Simulation summary

Within r2SCAN meta-GGA, WHfSi2O8 in Pm (remark: doubtful) is found to have an electronic DOS in a window of about ±0.4 eV centered on the Fermi energy of 0.225 states/eV per atom.
Re2Se7TeW2 in P3m1 was studied in PBE+D3(BJ), where its electronic DOS in a window of about ±0.4 eV centered on the Fermi energy equals 0.479 states/eV per atom, its spin polarisation of the electronic states near the Fermi level equals 16.38 % and its maximum local spin moment equals 0.353 Bohr magnetons.
MoN2Nb in P-6 was studied in DFT (PBE), where its electronic DOS in a window of about ±0.4 eV centered on the Fermi energy equals 0.528 states/eV per atom.
Within revTPSS, Al9Nb3Ti4 in P4/mmm ((001) plane strained biaxially by -3%, remaining dimensions unchanged) is found to have an electronic DOS in a window of about ±0.4 eV centered on the Fermi energy of 0.597 states/eV per atom and an avg. in-plane stress (+ = tension) of -10.54 GPa.
Within DFT (PBE), germanium in I4/mmm (initial space group: Immm) is found to have an electronic DOS in a window of about ±0.4 eV centered on the Fermi energy of 0.453 states/eV per atom.
Within DFT (PBEsol), BaHf2S6W2 in P4/mmm is found to have an electronic DOS in a window of about ±0.4 eV centered on the Fermi energy of 0.286 states/eV per atom.
Within r2SCAN+rVV10, CrO2Pt in C2/m is found to have an electronic DOS in a window of about ±0.4 eV centered on the Fermi energy of 0.136 states/eV per atom and a maximum local spin moment of 2.813 Bohr magnetons.
Within r2SCAN meta-GGA, Co3NiSi4 in P21 (+4.5% (100) biaxial strain) (remark: doubtful: the average over energy may be far from the value at the Fermi level itself, and can even change the other way) is found to have an electronic DOS in a window of about ±0.4 eV centered on the Fermi energy of 0.386 states/eV per atom.
Within DFT (PBE), GeS8SiSn2 in Cmm2 is found to have an electronic DOS in a window of about ±0.4 eV centered on the Fermi energy of 0.197 states/eV per atom.
Nb2W2S7Se in P3m1 (+1.5% uniaxial strain along [1-100]) was studied in MS2 (remark: doubtful), where its electronic DOS in a window of about ±0.4 eV centered on the Fermi energy equals 0.349 states/eV per atom.
Within PBE+D3(BJ), NbSe4Te4W3 in Pm (remark: doubtful) is found to have an electronic DOS in a window of about ±0.4 eV centered on the Fermi energy of 0.315 states/eV per atom.
Sn4SiGeAs8 in Pm was studied in DFT (PBE), where its electronic DOS in a window of about ±0.4 eV centered on the Fermi energy equals 0.327 states/eV per atom.
TiSn3S8 in Pm (+1.6% biaxial strain in the (001) plane) was studied in r2SCAN+rVV10, where its electronic DOS in a window of about ±0.4 eV centered on the Fermi energy equals 0.096 states/eV per atom.
lithium cuprate in Immm was studied in DFT-LDA (remark: doubtful), where its electronic DOS in a window of about ±0.4 eV centered on the Fermi energy equals 0.240 states/eV per atom.
N6Ta5V in P-6 was studied in DFT (PBEsol), where its electronic DOS in a window of about ±0.4 eV centered on the Fermi energy equals 0.183 states/eV per atom.
Zn3Al2Ge3N8 in Pm was studied in DFT (PBE), where its electronic DOS in a window of about ±0.4 eV centered on the Fermi energy equals 0.138 states/eV per atom.
IrNi6PtSi8 in Pm (+2.4% (001) biaxial strain) was studied in optB88-vdW, where its electronic DOS in a window of about ±0.4 eV centered on the Fermi energy equals 0.278 states/eV per atom.
Within DFT (PBEsol), Co8MoNbTa2 in P3m1 (+1.6% strain along [0001], no Poisson relaxation) is found to have an electronic DOS in a window of about ±0.4 eV centered on the Fermi energy of 1.533 states/eV per atom, a spin polarisation of the electronic states near the Fermi level of -11.76 % and a maximum local spin moment of 1.069 Bohr magnetons.
Al2NiRu in Cmmm (P4/mmm ordering, 67% unlike pairs) was studied in DFT (PBEsol), where its electronic DOS in a window of about ±0.4 eV centered on the Fermi energy equals 0.264 states/eV per atom and its energy relative to the Cmmm ordering equals -10.49 meV per atom.
SeTe3Zr2 in Pm (at the lattice parameters of Mo2SeTe3) was studied in SCAN, where its electronic DOS in a window of about ±0.4 eV centered on the Fermi energy equals 0.417 states/eV per atom.
Hf3Co4Ni2Si6 in F222 (+0.5% biaxial strain in the (001) plane) was studied in revTPSS, where its electronic DOS in a window of about ±0.4 eV centered on the Fermi energy equals 0.614 states/eV per atom.
C2SiTa in Pm was studied in r2SCAN meta-GGA, where its electronic DOS in a window of about ±0.4 eV centered on the Fermi energy equals 0.244 states/eV per atom.
S6SeSn2TaTeV in P3m1 was studied in vdW-DF-cx, where its electronic DOS in a window of about ±0.4 eV centered on the Fermi energy equals 0.391 states/eV per atom, its spin polarisation of the electronic states near the Fermi level equals 40.10 % and its maximum local spin moment equals 1.329 Bohr magnetons.
Within r2SCAN meta-GGA, CrNbS4 in Cmmm (AFM stacking of FM (010) layers) is found to have an electronic DOS in a window of about ±0.4 eV centered on the Fermi energy of 0.337 states/eV per atom and a maximum local spin moment of 2.612 Bohr magnetons.